Simulation summary

BaScB12 (Fm-3m) by r²SCAN -> free-carrier plasma frequency 3.24 eV, root mean square (RMS) electron velocity on the Fermi surface 6.31 ×10⁵ m/s, figure of merit ρ0λ 29.9 ×10⁻¹⁶ Ω m²